Simulation summary

## Ag3SbTe4 in C2/m, monoclinic
r2SCAN results
mean Ag–neighbor distance (6 nearest neighbors): 2.990 Å

## Ag2LuBiTe4 in P2/m, monoclinic
r2SCAN results
mean Ag–neighbor distance (6 nearest neighbors): 3.051 Å